{"compound": "(001) rutile-type RuO2 surface", "system": "7.7 Å film", "method": "GGA-PBE", "γ_surf [J/m^2]": 1.71}
{"compound": "InS", "space_group": "R3m", "system": "two-dimensional crystal, 2 layers", "method": "PBE+D3(BJ)", "calculated minimum vertical band gap [eV]": 1.396, "observed": "bulk InS (β, orthorhombic): smallest direct gap 2.58 eV"}
{"compound": "Pd4GeSi3", "space_group": "Pm", "method": "WC", "calculated E_gap [eV]": 0.00}
{"compound": "Mo4Se5S3", "space_group": "Cm", "system": "two-dimensional crystal, 2 layers", "method": "r2SCAN+rVV10", "remark": "doubtful", "ionization potential (IP) [eV]": 5.28}
{"compound": "pyrite-type CuS2", "system": "Te-for-S substitution, 6.25% Te", "method": "DFT-LDA", "density of states N(E) averaged over approximately EF ± 0.4 eV [states/eV per atom]": 0.480}
{"compound": "Au", "system": "(111) slab, about 12 Å thick, with Cu for the outermost Au", "method": "GGA-PBEsol", "workfunction [eV]": 4.49}
{"compound": "W3MoSe7Te", "space_group": "Cm", "system": "neutral Se vacancy (site 3 of 7), 24-atom cell, from the pure elements", "method": "GGA-PBE", "remark": "doubtful: it includes the strain energy of another functional's geometry", "formation energy [eV]": 3.25}
{"compound": "TaNbCN", "space_group": "R3m", "system": "neutral Ta vacancy, 28-atom cell, from the pure elements", "method": "GGA-PBE", "formation energy [eV]": 1.89}
{"compound": "Pb2SeS", "system": "sheet", "method": "HSE06@PBE", "ionization potential (IP) [eV]": 4.66}
{"compound": "WMoS4", "system": "sheet", "method": "TPSS", "electron affinity (EA) [eV]": 4.02}
{"compound": "SnSiO4", "space_group": "P-421m", "method": "HSE03", "calculated minimum vertical band gap [eV]": 3.677}
{"compound": "(100) TaWSi4 surface", "space_group": "C2/m", "system": "12.0 Å film", "method": "PET-MAD-S 1.6 (machine-learned potential)", "γ_surf [J/m^2]": 2.04}